Formula & Symmetry & Case & Functional & Remark & Result \\
\hline
Pd₂Al₃ & P-3m1, #164 & freestanding 0.64-nm-diameter nanowire oriented along the [10-10] direction, 15-atom Al₉Pd₆ repeat unit, axial transport at 300 K & PBEsol on rescaled r²SCAN geometries & not checked against measurements; partly reconstructed from the ideal cut & ballistic conductance G_b 3.28 G₀; ballistic conductance normalised to cross-sectional area 0.783 ×10¹⁵ S/m²; per-area ballistic conductance ratio (G/A)/(G/A)_bulk 1.37; relative conductivity σ/σ_bulk (constant-τ approximation, same τ for both) 0.766 \\
ZrSi₂ & Cmcm, #63 & freestanding 0.59-nm-diameter nanowire oriented along the [001] direction, 6-atom Zr₂Si₄ repeat unit, axial transport at 300 K & PBEsol on rescaled r²SCAN geometries & not checked against measurements & conductance in the ballistic limit (Fermi energy shifted by -0.2 eV) 2.86 G₀; conductance in the ballistic limit (Fermi energy shifted by -0.1 eV) 3.52 G₀; conductance in the ballistic limit (Fermi energy shifted by +0.1 eV) 4.16 G₀; conductance in the ballistic limit (Fermi energy shifted by +0.2 eV) 4.44 G₀ \\
OsSi & Pm-3m, #221 & freestanding 0.94-nm-diameter nanowire oriented along the [111] direction, 28-atom Os₁₄Si₁₄ repeat unit, axial transport at 300 K & PBEsol on rescaled r²SCAN geometries & not checked against measurements & conductance in the ballistic limit (Fermi energy shifted by -0.2 eV) 6.91 G₀; conductance in the ballistic limit (Fermi energy shifted by -0.1 eV) 7.37 G₀; conductance in the ballistic limit (Fermi energy shifted by +0.1 eV) 5.63 G₀; conductance in the ballistic limit (Fermi energy shifted by +0.2 eV) 4.12 G₀ \\
Ni₂Al₃ & P-3m1, #164 & freestanding 0.61-nm-diameter nanowire oriented along the [10-10] direction, 15-atom Al₉Ni₆ repeat unit, axial transport at 300 K & RPBE on rescaled r²SCAN geometries & not checked against measurements; very sensitive to the Fermi level & conductance in the ballistic limit (Fermi energy shifted by -0.2 eV) 4.04 G₀; conductance in the ballistic limit (Fermi energy shifted by -0.1 eV) 2.68 G₀; conductance in the ballistic limit (Fermi energy shifted by +0.1 eV) 3.60 G₀; conductance in the ballistic limit (Fermi energy shifted by +0.2 eV) 3.39 G₀ \\